Calculated properties

BiSbSeTe2, sheet | r2SCAN+D3(BJ) (remark: doubtful) | ionization potential: 5.47 eV
CsLaNF (R3m), (11-20) surface, 7.7 Å film | PBE+D3(BJ) | electron affinity: 1.23 eV
Ni | r2SCAN | net moment: 0.72 μB per atom [observed: saturation moment per atom = 0.616 μB (fcc, ground state, T = 0)]
InScYN3, (010) slab, about 7 Å thick (on the ordered crystal's own axes), with Lu for the outermost Y | PBE | mean distance to the nearest neighbour: 2.281 Å | height between the outermost atoms: 4.722 Å | distance from a replaced site to the nearest atom of the rest of the film: 2.254 Å
monoclinic Ta4HfC5 (C2/m), N replacing C (next to 6 Ta), 1 in 15 | PBEsol | lattice constant a: 10.47 Å | lattice constant b: 3.159 Å | lattice constant c: 7.741 Å | mean distance from the doped site to its 6 nearest neighbours: 2.275 Å | change in volume per atom: -0.218 %
m-ZrO2(001) slab, 7.8 Å film | PBEsol | mean distance to the nearest neighbour: 1.997 Å | distance between the film's outermost nuclei: 7.200 Å | shortest distance between two atoms: 1.972 Å
Ni2Si (Fm-3m) | r2SCAN | calculated band gap: 0.00 eV [observed: Ni2Si (Pnma): band gap = 0 eV (metallic, no gap)]
cubic Ir3Ru (Pm-3m) | PET-OMAD-S (machine-learned potential) | shear modulus (Hill average): 263.2 GPa | Young's modulus (Hill average): 639.2 GPa | energy of mixing from Ir and Ru in the Fm-3m structure: -45.67 meV/atom | Poisson's ratio (Hill average): 0.214 | longitudinal speed of sound in a polycrystal: 5.972 km/s | transverse speed of sound in a polycrystal: 3.601 km/s
cubic InN(110) slab (F-43m), 3.5 Å film | optB88-vdW | ionization potential: 5.57 eV
tetragonal Al4Ba(100) slab (I4/mmm), 9.2 Å film | PBEsol (remark: doubtful: it includes the strain energy of another functional's geometry) | surface energy: 0.97 J/m²
GeSiO4 (Cmmm), (100) surface, 9.2 Å film | r2SCAN | ionization potential: 8.16 eV
NiSi (Pmmn), (010) surface, 11.4 Å film | BLYP | surface energy: 1.02 J/m²